First-principles data

Task: estimate the MS-B86bl result for the (11-20) surface of YIr2O6 (P-31m) (10.4 Å film) (remark: not the ground state; doubtful: the cells may differ in a second way, such as a distortion that only some of them made, so their differences needn't come from the stated change).
Answer: largest on-site spin moment 0.468 μ_B

Task: estimate the vdW-DF2 result for MnCrF5 (C2/c).
Answer: largest on-site spin moment 4.590 μ_B

Task: estimate the hybrid DFT (HSE06) result for a neutral lithium interstitial in potassium metatantalate (KTaO3) (C2/m) (cell size N_atoms = 30) (remark: doubtful: differences from other cells or methods may come from unequal k-meshes, smearings or other settings).
Answer: largest on-site spin moment 0.362 μ_B

Q: What does DFT (r2SCAN) give for diterbium trioxide (Tb2O3) (P-3m1)?
A: The largest on-site spin moment is 5.837 μ_B.

Task: estimate the mTASK result for AgCo2GaF8 (Cmmm) (remark: not the ground state).
Answer: largest on-site spin moment 2.853 μ_B

Q: What does HSE12s give for a (100) slab of KGdTe4 (P4/nbm) (10.1 Å thick layer)?
A: The largest on-site spin moment is 7.122 μ_B.

Q: What does DFT-PBEsol give for nickel replacing indium in a sheet of InSbGeTe4 (1/4 substitution)?
A: The largest on-site spin moment is 0.301 μ_B.

Q: What does BLYP give for Li2MnF5 (C2/c)?
A: The largest on-site spin moment is 3.543 μ_B.

Task: estimate the DFT-PBEsol result for Nb substituting for Si in wadsleyite (Mg2SiO4) (Imma) (1 in 4) (remark: doubtful: two programs disagree under PBEsol).
Answer: largest on-site spin moment 0.658 μ_B

Task: estimate the DFT (r2SCAN) result for VTaO4 (P2/c).
Answer: largest on-site spin moment 1.635 μ_B

Task: estimate the hybrid DFT (HSE06) result for LaFe (R-3m) (remark: doubtful: the result may owe much to the strain of another method's geometry).
Answer: largest on-site spin moment 2.813 μ_B

Q: What does HISS give for a (11-20) slab of Mn2AuN (R-3m) (8.6 Å thick layer)?
A: The largest on-site spin moment is 3.704 μ_B.